Simulation summary

[r2SCAN] Cr5Si3B in P63/mcm, no. 193: mean Cr Bader volume = 9.7 Å^3, mean Si Bader volume = 14.0 Å^3, mean B Bader volume = 8.8 Å^3
[r2SCAN] Sr3SmRhO6 (strontium samarium rhodium oxide) in R-3c, no. 167: mean Sr Bader volume = 16.3 Å^3, mean Sm Bader volume = 15.9 Å^3, mean Rh Bader volume = 11.6 Å^3, mean O Bader volume = 13.8 Å^3